Calculated properties

Task: estimate the r²SCAN+rVV10 result for CoNpTe [F-43m].
Answer: atomic volume 20.9 Å^3/atom

Q: What does DFT (r2SCAN) give for the Sm-Cu-Bi compound Sm5CuBi3 [No. 193]?
A: The atomic volume is 28.2 Å^3/atom.